CsNaGeF₆ in F-43m, constrained to the NaTlGeF₆ lattice by PET-MAD-S 1.6 (machine-learned potential) -> lowest optical phonon at the zone centre (negative if imaginary) 108.4 cm⁻¹